Relaxed structures from a DFT study of Ga on As's site near the interface of Al2O3 on As-terminated GaAs(001)

They can include metastable forms and reference structures, such as a clean host or a free molecule. Learned potentials proposed many of the starting structures, and made any amorphous part.

A periodic cell (Al112As111Ga97H8O156, charge +2), relaxed in HSE06:
484
Lattice="11.3358 11.3358 0 -11.3358 11.3358 0 -0.0883 -0.3394 31.3893" pbc="T T T"
As -1.736 14.844 0.047
As -0.785 3.325 0.067
As 1.051 17.953 0.218
As 1.141 6.599 0.315
As 3.504 14.929 0.262
As -3.901 18.614 0.308
As 3.644 3.72 0.39
As -3.88 7.5 0.354
As 0.835 11.778 0.366
H -0.031 16.912 0.469
H 0.079 5.554 0.625
As -1.049 10.089 0.563
As 9.958 10.06 0.581
As 4.774 10.152 0.722
As -6.666 10.348 0.694
Ga -0.846 1.106 0.872
As 6.436 11.931 0.948
As -4.826 11.989 0.868
Ga 1.467 2.582 1.089
Ga -2.791 16.659 1.405
Ga -0.203 13.929 1.645
Ga 5.243 14.037 1.697
Ga 2.627 16.714 1.682
Ga 0.022 8.166 1.801
Ga -8.78 11.574 1.831
Ga -0.011 19.543 1.765
Ga 2.704 5.487 1.879
Ga -3.146 5.727 1.85
Ga 5.829 8.194 1.868
Ga -5.621 8.383 1.881
Ga 2.692 11.05 1.887
Ga -5.945 14.014 1.877
Ga -2.812 11.026 2.063
Ga 8.313 10.864 2.239
As 6.944 15.31 3.016
As -4.276 15.385 3.036
As 4.159 18.177 3.033
As -1.513 18.103 3.092
As 1.419 21.053 3.082
As 1.426 3.91 3.239
As -1.461 6.809 3.227
As 4.246 6.848 3.163
As 9.845 12.46 3.25
As 1.28 15.272 3.157
As 1.398 9.543 3.288
As 4.059 12.54 3.286
As -1.439 12.56 3.298
As -4.234 9.62 3.442
As -7.17 12.559 3.406
As 6.957 9.472 3.57
Ga 5.553 16.763 4.525
Ga 2.797 19.59 4.542
Ga -0.075 5.289 4.602
Ga -2.947 13.972 4.614
Ga 8.405 13.956 4.557
Ga -5.684 16.722 4.576
Ga -0.1 16.724 4.569
Ga -0.03 22.344 4.614
Ga 2.825 8.153 4.692
Ga -0.044 11.042 4.656
Ga -5.704 11.095 4.742
Ga 5.51 11.088 4.715
Ga 2.658 13.942 4.69
Ga -2.841 8.161 4.779
Ga -8.549 13.978 4.8
Ga -2.798 19.409 4.751
As -1.517 3.953 6.044
As 1.366 6.716 6.03
As -7.159 9.63 6.045
As 7.023 12.509 6.009
As -1.5 15.337 6.045
As 4.177 15.343 6.004
As 1.37 18.145 5.958
As -4.349 6.742 6.052
As -1.426 9.627 6.104
As 4.153 9.627 6.118
As -9.989 12.451 6.066
As -4.277 12.524 6.09
As 1.334 12.455 6.1
As -7.073 15.367 6.109
As -4.305 18.067 6.106
As -1.42 20.942 6.063
Ga 8.453 11.048 7.437
Ga 5.598 13.916 7.438
Ga 2.766 16.753 7.446
Ga -0.085 2.512 7.475
Ga -2.919 5.354 7.492
Ga 2.792 5.383 7.523
Ga -5.74 8.213 7.468
Ga -0.016 8.165 7.472
Ga 5.622 8.209 7.489
Ga -8.568 11.041 7.495
Ga 2.749 11.044 7.537
Ga -2.871 11.062 7.497
Ga -5.703 13.911 7.519
Ga -0.099 13.887 7.476
Ga -2.893 16.682 7.537
Ga -0.01 19.522 7.463
As 1.351 3.93 8.884
As -1.472 6.777 8.87
As 4.202 6.814 8.922
As -4.303 9.621 8.877
As 1.355 9.584 8.915
As 7.048 9.633 8.876
As 9.847 12.442 8.898
As -7.127 12.465 8.886
As -1.47 12.464 8.927
As 4.213 12.483 8.874
As 1.358 15.299 8.86
As 7.011 15.277 8.899
As -1.448 18.129 8.88
As 4.188 18.14 8.89
As 1.374 20.929 8.896
As -4.295 15.281 8.956
Ga -0.072 5.348 10.303
Ga -2.884 8.19 10.301
Ga -0.066 10.996 10.322
Ga -5.699 11.06 10.311
Ga 5.642 11.07 10.3
Ga -8.554 13.862 10.318
Ga 2.784 13.885 10.298
Ga 8.43 13.859 10.325
Ga -5.711 16.73 10.334
Ga -0.06 16.697 10.306
Ga 5.614 16.726 10.306
Ga -2.872 19.534 10.302
Ga 2.781 19.537 10.342
Ga -0.065 22.327 10.303
Ga 2.782 8.205 10.357
Ga -2.889 13.861 10.367
As -1.523 3.976 11.727
As 1.36 6.738 11.729
As -4.274 6.767 11.736
As -7.122 9.646 11.708
As -1.499 9.593 11.746
As 4.219 9.659 11.708
As -9.969 12.403 11.689
As 1.379 12.417 11.684
As -7.128 15.307 11.718
As -1.503 15.326 11.743
As 4.208 15.314 11.711
As -4.264 18.116 11.748
As 1.368 18.079 11.732
As -1.49 20.933 11.745
As -4.276 12.43 11.779
As 7.061 12.437 11.767
Ga -0.11 2.476 13.03
Ga -0.095 13.822 13.035
Ga -0.102 8.117 13.123
Ga -5.672 8.249 13.086
Ga 5.666 8.259 13.092
Ga -5.673 13.933 13.131
Ga 5.662 13.934 13.121
Ga -0.1 19.453 13.124
Ga 2.781 5.339 13.177
Ga -8.526 11.043 13.158
Ga -2.868 11.005 13.239
Ga 8.469 11.007 13.23
Ga 2.818 11.057 13.158
Ga 2.786 16.679 13.177
Ga -2.917 5.354 13.259
Ga -2.908 16.7 13.269
As 1.347 3.789 14.447
As 4.277 6.838 14.502
As 1.363 9.531 14.459
As -7.104 12.554 14.513
As 4.237 12.564 14.515
As 1.354 15.133 14.456
As 4.281 18.169 14.502
As 1.359 20.862 14.466
As -4.32 9.562 14.634
As 7.019 9.571 14.637
As 9.933 12.443 14.56
As -1.397 12.452 14.556
As -1.451 6.75 14.674
As -4.313 15.247 14.707
As 7.018 15.241 14.702
As -1.445 18.093 14.684
Ga -0.129 5.053 15.906
Ga 2.809 8.202 15.906
Ga 0.096 10.994 15.919
Ga -5.697 11.15 15.92
Ga 5.643 11.16 15.924
Ga -0.123 16.397 15.918
Ga 2.807 19.526 15.9
Ga 0.087 22.319 15.928
Ga -8.562 13.858 16.023
Ga 2.779 13.866 16.029
Ga -5.861 16.678 16.034
Ga 5.469 16.668 16.031
Ga -2.812 8.242 16.131
Ga -2.805 13.787 16.109
Ga 8.52 13.777 16.105
Ga -2.809 19.585 16.138
As 1.904 6.091 16.996
As 1.909 17.433 17.006
As -7.666 10.208 17.147
As -1.805 10.198 17.137
As 3.673 10.221 17.153
As 9.536 10.19 17.167
As 3.665 4.399 17.444
As -9.484 11.935 17.421
As 1.854 11.947 17.421
As -1.199 3.583 17.505
As -4.28 6.675 17.5
As -1.195 14.929 17.52
As 3.666 15.738 17.458
As -4.27 18.022 17.512
As -4.303 12.361 17.566
As 7.03 12.365 17.577
H -5.399 13.438 17.779
H 5.936 13.445 17.784
H 1.424 6.352 18.408
H 1.45 17.723 18.414
Al -2.627 5.198 18.567
Al -2.621 16.545 18.59
Al -1.273 9.837 19.382
Al -1.282 21.157 19.416
Al -7.091 10.23 19.481
Al 4.252 10.248 19.491
O -1.571 6.094 19.658
Al -4.932 7.367 19.713
Al 6.42 7.384 19.728
O -1.585 17.441 19.7
O -0.409 8.325 19.914
O -6.268 8.702 20.016
O 5.08 8.715 20.003
O -0.416 19.651 19.972
O -3.132 4.326 20.139
O -2.898 10.125 20.102
O 8.429 10.115 20.132
O -6.026 11.593 20.068
O 5.316 11.605 20.097
O 2.255 7.475 20.225
O -8.746 10.278 20.179
O 2.589 10.296 20.173
Al -4.047 11.455 20.222
O -8.596 13.308 20.233
O -3.139 15.669 20.153
Al 7.289 11.451 20.261
Al -9.849 11.887 20.347
O 2.745 13.326 20.27
O 2.243 18.807 20.265
O 5.149 6.241 20.449
Al 1.212 9.062 20.375
O 0.078 10.643 20.407
Al 1.498 11.901 20.384
O -5.842 14.557 20.397
O 5.495 14.566 20.429
Al 1.205 20.393 20.413
O 0.077 21.967 20.417
O -6.19 6.238 20.476
O -3.056 12.922 20.542
Al -6.882 13.105 20.531
O 0.27 1.943 20.578
O 0.379 4.611 20.602
O 8.282 12.92 20.562
Al 4.458 13.112 20.575
O 0.278 13.293 20.604
Al -7.385 7.524 20.714
Al 3.962 7.534 20.689
O -3.559 7.735 20.741
O 0.377 15.972 20.656
O 2.859 4.66 20.792
Al 1.572 5.889 20.758
O 7.767 7.735 20.803
Al -4.072 14.382 20.784
Al 7.27 14.388 20.8
O 2.857 16.017 20.849
Al 1.565 17.244 20.848
Al 1.55 3.241 20.908
Al -1.427 4.737 20.882
Al -1.716 7.406 20.869
Al 1.55 14.597 20.945
Al -1.437 16.084 20.918
Al -1.724 18.745 20.927
Al 4.608 4.673 21.096
Al 4.611 16.01 21.145
Al -1.33 1.643 21.273
Al -1.335 12.982 21.267
Al -3.414 9.237 21.788
Al 7.903 9.237 21.849
O -1.617 3.255 22.052
O -1.576 6.038 22.129
O -1.697 8.879 22.109
O 1.081 9.033 22.148
O -4.12 10.895 22.073
O 7.227 10.909 22.108
O -1.632 14.586 22.054
O -9.557 11.92 22.23
O -1.574 17.377 22.176
O -1.701 20.234 22.164
O 1.095 20.389 22.195
Al -0.38 10.107 22.344
O 1.786 11.945 22.27
O -6.931 12.994 22.305
O 4.413 13.016 22.347
O 3.79 7.702 22.424
Al -0.367 21.455 22.392
O 1.355 6.343 22.483
O -7.541 7.709 22.457
O -1.18 11.72 22.481
O 10.19 11.738 22.509
O -4.319 14.209 22.562
O 7.038 14.233 22.58
O 1.357 17.73 22.568
O -6.483 15.814 22.818
O 1.498 3.397 22.855
Al -7.927 11.671 22.941
O 1.49 14.773 22.899
O 4.873 15.831 22.862
Al 2.094 7.893 22.984
O -7.145 10.207 22.987
O 4.129 10.221 22.979
Al 3.411 11.713 23.014
O -4.569 8.479 23.108
Al 2.114 19.285 23.064
O 6.698 8.519 23.162
Al -6.297 8.784 23.194
Al 4.955 8.798 23.253
Al -2.74 3.04 23.4
Al -5.891 13.928 23.38
Al 5.485 13.914 23.429
Al -2.765 14.368 23.389
Al 1.331 1.749 23.521
Al 1.352 13.12 23.547
Al 1.343 5.014 23.646
Al -3.814 11.528 23.702
Al 7.536 11.537 23.736
Al 1.326 16.382 23.714
Al -1.764 5.897 23.84
Al -1.786 17.24 23.893
O -0.133 10.293 24.162
O -2.701 12.854 24.204
O 8.652 12.864 24.22
O -0.065 21.68 24.214
O -5.327 12.201 24.325
O 6.028 12.235 24.337
O -2.842 15.815 24.343
O -2.789 4.481 24.373
O -2.528 7.349 24.442
O -8.599 12.383 24.426
Al 4.608 5.019 24.545
O -2.672 10.384 24.53
O 8.691 10.391 24.542
Al -1.286 11.715 24.479
Al 10.067 11.735 24.519
O 2.74 12.46 24.491
O -2.574 18.693 24.457
O -0.01 1.782 24.617
O -0.21 5.315 24.592
O 2.78 5.559 24.557
O 2.069 8.445 24.648
O -0.035 13.108 24.578
Al 4.662 16.348 24.588
O 2.792 16.91 24.593
O -0.23 16.674 24.659
O 2.141 19.96 24.731
Al -4.468 7.602 24.751
Al 6.744 7.639 24.79
O -6.261 8.198 24.874
O 4.939 8.213 24.92
O -6.347 14.625 24.905
O -4.984 5.895 25.014
O 5.066 14.627 24.955
O -5.061 17.239 24.995
Al -2.172 8.873 25.311
Al -2.216 20.198 25.32
Al 0.795 9.492 25.361
Al 0.801 20.919 25.485
Al -7.649 8.835 25.724
Al -3.783 4.855 25.844
Al 3.492 8.969 25.773
Al -3.839 16.201 25.797
O 4.239 10.566 25.936
Al -5.734 11.595 25.927
O -7.179 10.524 25.965
Al 5.597 11.67 25.957
Al -8.436 11.948 26.111
O 7.57 8.487 26.24
Al 2.847 11.852 26.168
Al 2.731 5.997 26.336
O -3.69 8.444 26.253
O -0.58 8.728 26.271
Al -0.029 13.294 26.342
O -0.594 20.073 26.3
Al 0.02 1.932 26.41
Al -0.497 5.056 26.388
O 1.91 10.316 26.37
Al 2.759 17.257 26.376
O 4.124 4.967 26.472
O -1.029 11.829 26.486
O 10.311 11.8 26.463
O 4.206 16.32 26.464
Al -0.518 16.411 26.486
O -2.36 16.916 26.583
O 1.8 1.972 26.674
O -2.289 5.551 26.658
O -9.575 10.548 26.657
Al -6.56 14.682 26.665
Al 4.805 14.679 26.725
O -6.836 12.807 26.755
O 4.456 12.821 26.81
O 1.678 13.157 26.834
O 1.114 5.607 26.916
O 3.172 7.641 26.934
O -4.375 11.271 26.866
O 6.972 11.369 26.888
O -4.774 15.147 26.938
O 1.157 16.868 26.942
O 3.243 18.923 26.897
O -0.691 3.432 26.967
O -0.727 14.755 26.966
O 6.622 15.155 26.995
Al -3.548 8.309 27.977
Al 7.649 8.336 27.961
Al -0.183 8.669 28.079
Al -0.298 19.904 28.127
Al -0.999 11.618 28.247
Al 10.314 11.581 28.225
Al 1.878 2.34 28.422
Al -2.442 5.533 28.448
O -7.559 14.384 28.417
O 3.879 14.476 28.409
Al -2.525 16.959 28.353
O 0.01 1.657 28.517
Al -9.445 10.564 28.488
O -3.964 18.007 28.471
O -3.833 6.664 28.554
O -1.874 8.557 28.622
Al -4.361 11.37 28.576
Al 6.912 11.459 28.593
Al -6.822 12.644 28.646
Al 1.624 13.623 28.582
O -0.794 16.845 28.596
O 1.064 18.914 28.598
O -1.999 19.861 28.622
O 1.051 7.58 28.66
Al 2.962 7.689 28.728
O 0.21 10.321 28.655
Al 4.442 12.719 28.715
Al -4.525 14.864 28.707
Al 3.021 18.949 28.687
O 0.132 21.573 28.676
O -0.737 5.391 28.785
Al 1.063 5.704 28.834
O -8.634 12.114 28.847
O -0.171 13.073 28.77
Al 6.839 14.869 28.763
O -6.15 11.027 28.943
O -5.074 13.206 28.909
O -2.861 15.33 28.862
Al 1.051 17.028 28.86
Al -0.624 3.433 28.968
O 1.207 3.841 29.024
O -2.831 3.937 29.02
O 2.908 5.871 29.041
O 5.123 11.084 28.977
O 6.26 13.223 28.985
O 2.922 17.171 29.013
O -8.329 9.368 29.096
O -2.534 11.302 29.064
O 8.777 11.306 29.053
O 2.656 12.228 29.08
Al -0.824 14.846 29.062
O 1.039 15.197 29.133
O -4.184 9.461 29.183
O 7.035 9.496 29.164
O -6.48 7.729 29.314
O 4.819 7.757 29.27
O 2.939 9.409 29.347
O -5.719 16.116 29.392
O 5.705 16.167 29.456
Al 3.849 4.439 29.568
Al 1.759 10.729 29.561
Al 3.938 15.792 29.615
Al 6.054 6.508 29.73
Al -6.591 9.506 29.712
Al 4.762 9.523 29.709
Al -5.193 6.537 29.763
Al -2.51 9.693 29.928
Al 8.69 9.692 29.918
H -4.551 11.914 30.815
H 6.868 11.655 30.91

A periodic cell (Al112As111Ga97H8O156, charge +1, net moment 1 μB), relaxed in HSE06:
484
Lattice="11.3358 11.3358 0 -11.3358 11.3358 0 -0.0883 -0.3394 31.3893" pbc="T T T"
As -1.733 3.509 0.047
As -1.73 14.809 0.04
As 1.059 17.895 0.196
As 1.132 6.538 0.281
As -3.763 7.393 0.295
As 3.593 14.89 0.259
As -3.892 18.581 0.291
As 0.87 11.757 0.367
As -7.563 14.983 0.381
As -1.047 21.57 0.419
H 0.067 5.481 0.533
As -0.997 10.038 0.536
H 0.005 16.833 0.465
As -6.443 10.18 0.677
As 4.845 10.171 0.706
As -4.722 11.929 0.873
As 6.534 11.953 0.893
Ga -9.333 13.253 0.881
Ga -2.76 5.342 1.414
Ga -2.764 16.644 1.391
Ga -0.165 13.901 1.62
Ga 2.674 16.679 1.641
Ga -0.143 19.579 1.567
Ga 5.36 14.039 1.726
Ga -0.274 2.68 1.752
Ga 2.689 5.396 1.809
Ga 0.049 8.104 1.818
Ga -5.436 8.212 1.867
Ga 5.887 8.214 1.866
Ga 2.76 11.044 1.866
Ga -8.416 11.118 1.895
Ga -5.832 13.961 1.879
Ga 8.571 10.925 1.971
Ga -2.716 10.96 2.072
As -4.219 15.36 3.045
As 7.051 15.353 2.979
As -1.477 18.093 3.049
As 4.218 18.132 3.009
As -1.482 6.719 3.132
As 4.256 6.804 3.103
As 1.321 15.249 3.13
As 1.397 20.932 3.059
As 1.335 3.943 3.256
As 1.449 9.522 3.252
As -1.384 12.534 3.293
As 4.115 12.536 3.268
As 9.884 12.515 3.274
As -4.175 9.573 3.436
As 7.141 9.584 3.421
As -7.11 12.529 3.407
Ga -5.669 16.706 4.538
Ga -0.067 16.712 4.521
Ga 5.632 16.715 4.483
Ga 2.831 19.535 4.512
Ga 0.011 11.007 4.642
Ga 5.605 11.074 4.642
Ga -2.893 13.941 4.609
Ga 8.396 13.951 4.57
Ga 0.019 22.363 4.573
Ga -0.081 5.385 4.653
Ga -2.779 8.084 4.73
Ga 2.868 8.13 4.657
Ga 2.704 13.923 4.668
Ga -2.776 19.423 4.673
Ga -5.643 11.046 4.751
Ga -8.59 13.923 4.755
As 1.402 18.11 5.942
As -1.498 3.958 6.045
As -4.314 6.721 6.039
As -7.134 9.595 6.025
As 7.04 12.497 6.02
As -7.085 15.338 6.043
As -1.455 15.327 6.024
As 4.219 15.331 5.982
As -4.28 18.075 6.048
As -1.384 20.933 6.013
As 1.407 6.748 6.055
As -1.392 9.587 6.071
As 4.224 9.615 6.052
As -9.969 12.421 6.078
As 1.376 12.437 6.082
As -4.234 12.501 6.085
Ga -5.704 8.187 7.449
Ga 8.488 11.031 7.407
Ga 5.615 13.903 7.433
Ga 2.803 16.725 7.426
Ga 0.018 19.513 7.422
Ga -0.071 2.516 7.461
Ga -2.894 5.346 7.495
Ga 2.819 5.362 7.502
Ga 0.014 8.177 7.486
Ga 5.654 8.198 7.456
Ga -8.526 11.014 7.484
Ga -2.828 11.024 7.476
Ga 2.808 11.023 7.491
Ga -5.696 13.897 7.475
Ga -0.062 13.869 7.456
Ga -2.869 16.684 7.486
As 1.387 15.282 8.849
As -1.425 18.122 8.85
As 1.377 3.919 8.875
As -1.444 6.773 8.871
As 4.234 6.799 8.896
As -4.276 9.604 8.865
As 1.403 9.591 8.905
As 7.079 9.618 8.855
As -1.44 12.447 8.906
As 9.872 12.43 8.883
As -7.099 12.453 8.872
As 4.237 12.466 8.867
As -4.279 15.277 8.909
As 7.031 15.265 8.897
As 4.214 18.123 8.877
As 1.396 20.912 8.879
Ga -0.048 5.338 10.295
Ga -2.86 8.18 10.297
Ga 2.812 8.189 10.338
Ga -5.67 11.048 10.296
Ga -0.032 10.993 10.31
Ga 5.671 11.054 10.283
Ga -8.531 13.848 10.305
Ga 8.452 13.845 10.312
Ga -2.873 13.852 10.328
Ga 2.805 13.867 10.29
Ga -5.685 16.718 10.311
Ga -0.04 16.685 10.28
Ga 5.636 16.713 10.3
Ga -2.847 19.521 10.282
Ga 2.803 19.521 10.324
Ga -0.041 22.316 10.286
As -1.502 3.965 11.72
As 1.383 6.731 11.72
As -4.255 6.758 11.733
As -7.102 9.636 11.694
As -1.474 9.59 11.737
As 4.244 9.645 11.696
As -9.949 12.392 11.681
As 1.397 12.412 11.686
As -7.105 15.299 11.706
As -1.49 15.316 11.72
As 4.226 15.302 11.706
As -4.241 18.105 11.733
As 1.383 18.069 11.718
As -1.47 20.923 11.733
As -4.254 12.427 11.763
As 7.082 12.425 11.759
Ga -0.091 2.465 13.023
Ga -0.086 13.816 13.026
Ga -0.083 8.108 13.115
Ga -5.655 8.241 13.079
Ga 5.688 8.247 13.081
Ga -8.507 11.032 13.148
Ga 2.837 11.043 13.148
Ga -5.654 13.924 13.12
Ga 5.681 13.922 13.114
Ga -0.083 19.443 13.114
Ga 2.801 5.33 13.167
Ga -2.848 11.001 13.228
Ga 8.487 10.996 13.222
Ga 2.798 16.67 13.167
Ga -2.897 5.344 13.252
Ga -2.889 16.689 13.255
As 1.361 3.784 14.442
As 4.295 6.831 14.496
As 1.377 9.524 14.456
As -7.088 12.546 14.504
As 4.252 12.552 14.508
As 1.361 15.13 14.451
As 4.293 18.163 14.494
As 1.373 20.854 14.461
As -4.306 9.561 14.627
As 7.034 9.564 14.633
As -1.386 12.449 14.557
As 9.948 12.436 14.559
As -1.437 6.745 14.671
As -4.298 15.242 14.701
As 7.034 15.234 14.698
As -1.433 18.087 14.678
Ga -0.117 5.049 15.906
Ga 2.824 8.194 15.899
Ga 0.107 10.988 15.918
Ga -5.686 11.145 15.92
Ga 5.653 11.151 15.924
Ga -0.114 16.394 15.919
Ga 2.821 19.519 15.897
Ga 0.101 22.312 15.927
Ga -8.547 13.851 16.013
Ga 2.789 13.856 16.016
Ga -5.848 16.671 16.031
Ga 5.482 16.662 16.025
Ga -2.804 8.238 16.13
Ga -2.797 13.784 16.11
Ga 8.531 13.771 16.105
Ga -2.8 19.579 16.138
As 1.922 6.084 16.993
As 1.924 17.426 17.004
As -1.795 10.192 17.141
As -7.658 10.205 17.151
As 3.679 10.216 17.155
As 9.549 10.181 17.169
As 3.679 4.388 17.441
As -9.473 11.934 17.416
As 1.862 11.944 17.417
As 3.679 15.726 17.449
As -1.198 3.59 17.509
As -4.283 6.68 17.506
As -1.196 14.937 17.526
As -4.271 18.024 17.522
As -4.301 12.361 17.57
As 7.036 12.36 17.578
H -5.397 13.439 17.775
H 5.941 13.441 17.777
H 1.454 6.353 18.405
H 1.478 17.717 18.416
Al -2.634 5.199 18.578
Al -2.628 16.547 18.603
Al -1.292 9.838 19.396
Al -1.296 21.16 19.428
Al -7.107 10.239 19.492
Al 4.235 10.249 19.498
O -1.587 6.096 19.678
Al -4.95 7.372 19.72
Al 6.404 7.385 19.739
O -1.6 17.444 19.721
O -0.429 8.326 19.931
O -6.285 8.71 20.027
O 5.062 8.715 20.013
O -0.435 19.655 19.991
O -3.146 4.323 20.146
O -2.919 10.132 20.11
O 8.414 10.115 20.14
O -6.043 11.603 20.083
O 5.301 11.607 20.101
O 2.234 7.475 20.241
O -8.763 10.283 20.19
O 2.57 10.298 20.18
Al -4.065 11.464 20.237
O -3.153 15.67 20.165
Al 7.274 11.449 20.272
O -8.615 13.312 20.253
O 2.722 13.326 20.281
O 2.221 18.811 20.276
Al 1.191 9.065 20.389
O 0.06 10.646 20.417
Al -9.863 11.89 20.373
Al 1.476 11.903 20.404
O -5.861 14.561 20.419
O 5.475 14.567 20.431
Al 1.186 20.398 20.43
O 0.062 21.972 20.428
O -6.214 6.245 20.476
O 5.132 6.244 20.463
O 0.254 1.945 20.596
O 0.362 4.615 20.618
O -3.074 12.929 20.558
O 8.263 12.919 20.568
Al -6.902 13.11 20.557
Al 4.438 13.113 20.58
O 0.256 13.296 20.617
Al -7.405 7.533 20.724
Al 3.943 7.537 20.703
O 0.356 15.974 20.674
O 2.843 4.663 20.81
Al 1.554 5.891 20.785
O -3.577 7.739 20.751
O 7.748 7.738 20.819
Al -4.089 14.389 20.804
Al 7.249 14.388 20.805
Al 1.531 3.247 20.927
Al -1.445 4.74 20.903
Al -1.735 7.408 20.89
O 2.835 16.017 20.853
Al -1.456 16.088 20.941
Al 1.545 17.247 20.862
Al -1.742 18.748 20.947
Al 1.529 14.599 20.963
Al 4.592 4.678 21.118
Al 4.59 16.014 21.145
Al -1.349 1.641 21.283
Al -1.354 12.986 21.287
Al -3.439 9.244 21.798
Al 7.884 9.237 21.867
O -1.637 3.251 22.059
O -1.72 8.887 22.119
O -4.14 10.907 22.085
O 7.213 10.91 22.12
O -1.652 14.59 22.073
O -1.588 6.04 22.152
O 1.06 9.038 22.163
O -1.595 17.381 22.198
O -1.72 20.239 22.182
O 1.073 20.395 22.212
O -9.576 11.93 22.255
O 1.76 11.947 22.285
O -6.958 13.009 22.331
O 3.768 7.704 22.438
Al -0.402 10.109 22.365
O 4.39 13.015 22.35
Al -0.387 21.459 22.418
O 1.337 6.347 22.507
O -7.566 7.725 22.465
O -1.194 11.725 22.499
O 10.169 11.739 22.521
O -4.339 14.217 22.581
O 7.014 14.226 22.583
O 1.336 17.733 22.579
O -6.496 15.825 22.84
O 1.471 3.41 22.876
O 1.465 14.773 22.917
O 4.852 15.843 22.858
Al 2.074 7.899 23.003
O -7.173 10.228 23
O 4.113 10.224 22.968
Al -7.952 11.694 22.985
Al 3.387 11.713 23.024
O -4.602 8.493 23.105
Al 2.091 19.287 23.082
O 6.676 8.525 23.179
Al -6.327 8.804 23.205
Al 4.933 8.802 23.268
Al -2.764 3.036 23.404
Al -5.913 13.944 23.403
Al 5.46 13.909 23.434
Al -2.785 14.375 23.411
Al 1.295 1.762 23.534
Al 1.326 13.12 23.572
Al 1.318 5.026 23.681
Al -3.843 11.538 23.719
Al 1.303 16.387 23.733
Al 7.515 11.535 23.753
Al -1.78 5.902 23.87
Al -1.805 17.246 23.919
O -0.168 10.281 24.185
O -2.724 12.859 24.22
O 8.627 12.865 24.233
O -0.074 21.703 24.24
O -5.355 12.216 24.345
O 6.006 12.236 24.347
O -2.819 4.483 24.359
O -2.556 7.366 24.432
O -2.862 15.822 24.361
O -2.7 10.394 24.538
Al -1.312 11.716 24.506
Al 10.04 11.737 24.545
O -8.646 12.411 24.466
O 2.718 12.454 24.499
O -2.594 18.702 24.473
O -0.057 1.803 24.616
Al 4.591 5.03 24.571
O -0.225 5.333 24.631
O 2.762 5.563 24.583
O 8.678 10.395 24.563
O -0.057 13.099 24.609
Al 4.629 16.355 24.587
O 2.767 16.925 24.605
Al -4.495 7.615 24.746
O 2.045 8.451 24.665
O -0.248 16.68 24.677
O 2.116 19.97 24.743
Al 6.722 7.644 24.81
O -6.287 8.218 24.881
O 4.913 8.213 24.932
O -6.391 14.628 24.926
O 5.001 14.625 24.942
O -5.015 5.905 24.996
O -5.076 17.244 25.01
Al -2.193 8.881 25.31
Al 0.768 9.49 25.389
Al -2.239 20.199 25.354
Al 0.781 20.924 25.512
Al -7.675 8.851 25.739
Al -3.816 4.862 25.823
Al 3.467 8.97 25.792
Al -3.853 16.211 25.821
O 4.217 10.565 25.933
O -7.206 10.542 25.973
Al -5.776 11.621 25.951
Al 5.577 11.664 25.969
O -3.727 8.476 26.233
Al 2.829 11.854 26.18
Al -8.49 11.963 26.153
O 7.542 8.491 26.256
O -0.609 8.721 26.291
O -0.615 20.082 26.316
Al -0.052 1.977 26.392
Al 2.72 5.998 26.367
O 1.89 10.319 26.387
Al -0.057 13.282 26.383
Al 2.742 17.265 26.399
O 4.125 4.987 26.491
Al -0.513 5.088 26.451
O -1.066 11.816 26.507
O 10.291 11.84 26.52
O 4.188 16.327 26.463
Al -0.53 16.419 26.516
O -2.324 5.594 26.599
O -2.372 16.925 26.599
O -9.578 10.535 26.684
Al -6.592 14.692 26.69
Al 4.769 14.678 26.716
O 1.694 1.941 26.763
O -6.896 12.821 26.785
O 4.436 12.819 26.807
O 1.663 13.162 26.832
O -4.414 11.303 26.89
O 6.955 11.346 26.887
O -4.794 15.142 26.941
O 3.226 18.934 26.907
O -0.729 3.454 26.991
O 1.123 5.581 26.956
O 3.15 7.644 26.952
O -0.753 14.758 26.977
O 6.587 15.148 26.953
O 1.141 16.878 26.963
Al 7.631 8.339 27.981
Al -3.611 8.353 27.956
Al -0.228 8.662 28.109
Al -0.32 19.92 28.157
Al -1.035 11.6 28.275
Al 10.276 11.61 28.3
Al -2.492 5.611 28.376
O -7.625 14.406 28.431
O 3.843 14.473 28.398
Al -2.537 16.975 28.375
Al 1.706 2.338 28.517
O -3.898 6.694 28.477
Al -9.458 10.554 28.526
O -3.993 18.001 28.46
O -1.941 8.576 28.62
Al -4.406 11.423 28.599
Al 6.911 11.445 28.598
Al 1.63 13.625 28.58
O -0.805 16.841 28.607
O 1.054 18.933 28.617
O -2.022 19.838 28.626
O -0.134 1.725 28.721
O -0.786 5.482 28.698
O 1.031 7.591 28.678
Al 2.949 7.69 28.749
O 0.187 10.313 28.667
Al -6.894 12.685 28.689
Al 4.435 12.719 28.715
O -0.184 13.062 28.747
Al -4.542 14.881 28.712
Al 6.826 14.87 28.722
Al 3.012 18.953 28.699
O 0.119 21.595 28.668
O -2.838 3.977 28.869
Al 1.031 5.716 28.884
O -8.716 12.139 28.921
O -5.119 13.235 28.927
O 6.246 13.23 28.948
O -2.882 15.343 28.874
Al 1.04 17.034 28.906
O -6.199 11.075 28.97
O 5.117 11.084 28.963
O 2.919 17.169 29.006
Al -0.796 3.518 29.066
O 2.887 5.863 29.059
O -8.309 9.376 29.11
O -2.579 11.282 29.091
O 8.729 11.268 29.068
O 2.648 12.217 29.062
Al -0.829 14.842 29.06
O 1.029 15.187 29.133
O 1.075 3.858 29.153
O -4.281 9.473 29.179
O 7 9.466 29.201
O -6.488 7.712 29.301
O 4.801 7.742 29.276
O 2.947 9.409 29.353
O -5.739 16.121 29.382
O 5.704 16.163 29.419
Al 3.843 4.443 29.572
Al 1.757 10.719 29.552
Al 3.939 15.788 29.61
Al 6.043 6.506 29.732
Al -6.53 9.492 29.667
Al 4.793 9.514 29.702
Al -5.191 6.533 29.751
Al 8.684 9.645 29.998
Al -2.589 9.66 29.973
H 6.793 11.787 30.821
H -4.489 11.886 30.816
